TASK predicts that Fe6SiSn2 in P-62m has a net magnetization of 1.6 μ_B/atom.
PBEsol gives HfScMn4Al8 in P4/mmm a net magnetization of 0.5 μ_B/atom.
HSE06 predicts that MgLa3Ce3Sn in P-4m2 has a net magnetization of 0.4 μ_B/atom.
AM05 predicts that Mo2VO6(001) surface in P42/mnm (4.2-Å-thick slab) has a net magnetization of 0.3 μ_B/atom.
BEEF-vdW predicts that EuOF in R-3m has a net magnetization of 2.0 μ_B/atom.
HISS gives Ba2SrFeSn2O9 in P3m1 a net magnetization of 0.3 μ_B/atom.
PBEsol predicts that a sheet of U2O4BrCl has a net magnetization of 0.2 μ_B/atom.
PBEsol predicts that Pt2Co3Ni2Al7 in P2/m has a net magnetization of 0.1 μ_B/atom.